Calculated properties

(11-20) trigonal Pb2SnSe3 surface [P-3m1], 4.3 Å thick | r²SCAN+rVV10 | VBM depth below vacuum: 4.8 eV
monoclinic Sn2GeSe6 [C2/m], freestanding sheet, 1L | rev-vdW-DF2 | VBM depth below vacuum: 6.0 eV
(1 1 0) monoclinic LiPS3 surface [C2/m], 5.6 Å thick | PBE0@PBE | VBM depth below vacuum: 7.5 eV
AlTaO4 [Pbcn], (010) surface, 5.6 Å film | AM05 | VBM depth below vacuum: 7.4 eV
(10-10) h-magnesium monoxide surface [P63/mmc], 9.1 Å thick | RPBE | VBM depth below vacuum: 5.1 eV [expt.: MgO (Fm-3m): ionisation energy = 9.1 eV (UPS)]
alpha-tin(II) oxide [P4/nmm], freestanding sheet, 1L | DFT (LDA) | VBM depth below vacuum: 5.6 eV [expt.: SnO (P4/nmm): ionisation energy = 4.65 eV (film, p-type, measured in air, photoelectron spectroscopy in air)]
Pb4SnSe5 [I4/mmm], (110) surface, 12.1 Å film | DFT-PBEsol | VBM depth below vacuum: 4.2 eV
trigonal MoSeTe [P-3m1], freestanding sheet, 4-layer slab | vdW-DF-cx | VBM depth below vacuum: 4.2 eV